Computed values

We ran r2SCAN+U on CsFeGe2O6 (#88) and found that its formation enthalpy is -1.92 eV atom⁻¹.

We ran r²SCAN on the LaO4Sr (11-1) surface (#8) and found that its surface energy γ is 0.59 J m-2.

When AlNaSi (#129) is calculated with r²SCAN, the formation enthalpy is -0.15 eV atom⁻¹.

We ran r2SCAN+rVV10 on NaPSr (#189) and found that its net spin moment is 0.00 μ_B/atom.

We ran r²SCAN on Hf5N10Sr2Th3 (#12) and found that its net spin moment is 0.00 μ_B/atom.

When In34GaBi33O (P1) is calculated with r²SCAN, the formation enthalpy is -0.05 eV atom⁻¹.

When the BPd6Th2 (211) surface (#225) is calculated with r²SCAN, the vacuum work function is 3.97 eV.

When the GeLa3Li3Ni2 (10-10) surface (#189) (no spin) is calculated with r²SCAN, the surface energy γ is 0.74 J m-2.